First-principles data

VASP (PBEsol with hybrid band edges) gives 4H-SiC, doped with 10^18.9 cm⁻³ Al, grown at 1525 °C with anion share 1 a log10 p (cm^-3) of 16.55, an acceptor transition level relative to the VBM of 0.354 eV, a log₁₀ of the concentration of compensating charges in cm⁻³ of 15.28 and a chemical-potential supersaturation of -0.251 eV.